First-principles data

1. monoclinic ZnHf<sub>2</sub>Si (P2<sub>1</sub>/m, No. 11), (100) surface, film thickness 9.9 Å: HSE06 density of states within about 0.2 eV of the Fermi level 0.586 states/eV per atom
2. tetragonal Ga<sub>4</sub>Mn<sub>5</sub>V (P4/mmm, No. 123): WC (remark: doubtful) density of states within about 0.2 eV of the Fermi level 0.663 states/eV per atom, spin polarisation near the Fermi level -40.45 %, largest spin moment on one atom 2.509 μB
3. Hf2PdSi2 (Immm), (100) surface, 7.6 Å film: MS0 density of states within about 0.2 eV of the Fermi level 0.756 states/eV per atom
4. monoclinic Al<sub>4</sub>Cu<sub>3</sub>Ir<sub>4</sub>Mo (C2, No. 5), (100) surface, film thickness 12.2 Å: vdW-DF density of states within about 0.2 eV of the Fermi level 0.555 states/eV per atom
5. tetragonal Al<sub>2</sub>IrTi (I-4m2, No. 119), (100) surface, film thickness 5.8 Å: PBEsol density of states within about 0.2 eV of the Fermi level 0.672 states/eV per atom
6. Al<sub>2</sub>ZnPt<sub>3</sub>Zr<sub>3</sub>, (010) film, thickness ≈ 12 Å, indexed as {10-10} in the underlying hexagonal cell, Cu substituted for the outermost Pt: r2SCAN density of states within about 0.2 eV of the Fermi level 0.673 states/eV per atom
7. orthorhombic NiHfGe (Pnma, No. 62), (010) surface, film thickness 9.6 Å: HSE06 density of states within about 0.2 eV of the Fermi level 0.319 states/eV per atom
8. tetragonal CuPd<sub>2</sub> (I4/mmm, No. 139), (110) surface, film thickness 9.6 Å: HISS density of states within about 0.2 eV of the Fermi level 0.409 states/eV per atom
9. cubic Sc<sub>6</sub>Si<sub>2</sub>C (Fm-3m, No. 225), (111) surface, film thickness 20.0 Å: r2SCAN density of states within about 0.2 eV of the Fermi level 1.002 states/eV per atom
10. Pd<sub>3</sub>Ti<sub>3</sub>Ge<sub>2</sub>Si, (10-10) film, around 11 Å in thickness, indices relative to the ordered structure's axes, outermost Ge exchanged for Sn: HSE06 density of states within about 0.2 eV of the Fermi level 0.362 states/eV per atom, spin polarisation near the Fermi level 3.86 %, largest spin moment on one atom 1.313 μB
11. orthorhombic Ga<sub>2</sub>PdY (Cmcm, No. 63), (010) surface, film thickness 15.0 Å: PBEsol density of states within about 0.2 eV of the Fermi level 0.504 states/eV per atom
12. rhombohedral Cu<sub>2</sub>Ir<sub>3</sub> (R-3m, No. 166), (10-11) surface, film thickness 9.2 Å: BLYP density of states within about 0.2 eV of the Fermi level 1.163 states/eV per atom